{"compound": "clean W(100) surface", "system": "one impact of a neutral 15 eV He atom, incident along the normal, on a line that passes 1.41 Å from W at the top and 1.74 Å from W at the top, slab at 0 K", "method": "r²SCAN molecular dynamics", "remark": "not checked against measurements; one trajectory, not a mean", "number of the slab's bonds left broken": 0.00}
{"compound": "graphite (0001) substrate", "system": "one impact of a neutral 14 eV Ar atom, 45° off-normal incidence, aimed along a line 1.42 Å from one top-layer C atom and 0.43 Å from another, substrate temperature 0 K", "method": "r²SCAN molecular dynamics", "remark": "not checked against measurements; one trajectory, not a mean", "number of the slab's bonds left broken": 0.00}
{"compound": "Si(100)-(2×1) surface with all dimers doubly occupied by Cl (one per dimer atom)", "system": "one impact of a neutral 50 eV Ar atom, incident at 55° from the normal, on a line that passes 1.76 Å from Cl 1.9 Å above the top and 0.50 Å from Cl 1.9 Å above the top, slab at 0 K", "method": "r²SCAN molecular dynamics", "remark": "not checked against measurements; one trajectory, not a mean", "number of the slab's bonds left broken (between the atoms that remain, after relaxing)": 4, "number of new bonds in the slab (between the atoms that remain, after relaxing)": 4}